Simulation summary

[r2SCAN] Ga2AlBN4 (P-42m), Si substituting for B, 1 in 4: calculated maximum bandgap in the neighbourhood of the Fermi energy = 3.314 eV, calculated electronic gap between occupied and empty levels = 0.000 eV
[MACE-MPA-0 (machine-learned potential)] Pd₂B (#58), Ag substitutional on Pd (Ag_Pd), substitution level 1/16: substitutional energy = 1.3 eV
[PET-OMat-S (machine-learned potential)] LaNiIn (#189), (10-10)-oriented surface, 6.4 Å thick film: specific surface energy = 0.9 J/m²
[OFR2] InBP₂ (#160): electronic density of states near the Fermi level (within about 0.4 eV) = 0.076 states/eV per atom
[PBEsol] Cu3Sn (P63/mmc): electronic density of states near the Fermi level (within about 0.4 eV) = 0.258 states/eV per atom
[OFR2] MoRh₂ (#63), neutral vacant Rh site (Va_Rh) (next to 4 Mo and 8 Rh), rhodium-rich, 36 atoms/cell (remark: doubtful: it includes the strain energy of another functional's geometry): E_form = 2.5 eV
[r2SCAN+D3(BJ)] YRh₂PdGa₄ (#166), neutral vacant Ga site (Va_Ga) (10-fold site), 32-atom host supercell, chemical potentials taken from the elemental phases (remark: doubtful): E_form = 1.5 eV
[TM] TiPt₉Pd₂ (#123): electronic density of states near the Fermi level (within about 0.4 eV) = 1.131 states/eV per atom
[r2SCAN+rVV10] NbPt₂ (#71), Ni substitutional on Pt (Ni_Pt), substitution level 1/18: substitutional energy = 0.8 eV
[HSE06] ordered Sn₀.₅Ge₁.₅SiN₄ (#12), neutral Si-on-Ge antisite defect (Si_Ge) (6-fold site), 28-atom simulation cell: calculated maximum bandgap in the neighbourhood of the Fermi energy = 3.081 eV, calculated electronic gap between occupied and empty levels = 3.081 eV
[HSE03+SOC] TaW₂Mo (#225), (110)-oriented surface, 6.7 Å thick film: electronic density of states near the Fermi level (within about 0.2 eV) = 0.790 states/eV per atom
[r2SCAN] Ca₄AgCuN₂ (#38), (110)-oriented surface, 4.3 Å thick film: vacuum work function = 3.4 eV